Computed values

niobium disilicide (P6222), diffusion of interstitial C, in the (001) plane, along the fastest axis; r²SCAN+rVV10 + harmonic transition-state theory on rescaled r²SCAN geometries and vibrations (remark: not checked against measurements); log₁₀ D (D in m²/s) at 100 °C -21.3; log₁₀ D (D in m²/s) at 400 °C -14.6; log₁₀ D (D in m²/s) at 800 °C -11.5; activation energy for diffusion from the Arrhenius slope at 400 °C 1.12 eV; log₁₀[D₀/(m² s⁻¹)] at 400 °C -6.3